DFT results

According to PBEsol on HSE06 geometries, hafnium replacing indium complexed with zinc replacing indium in c-indium(III) oxide (charge +1, spin 1/2, on the In site with 6 O at a mean 2.19 Å and the In site with 6 O at a mean 2.19 Å, about C1 symmetry, nucleus: In with 6 O at 2.12 to 2.34 Å, 4.77 Å from the atom with the most spin) (remark: a lower, rearranged state exists) has an indium-115 quadrupole coupling constant eQV_zz/h of -113 MHz and a spin density integrated over the atom's Voronoi cell of 0.000 electrons.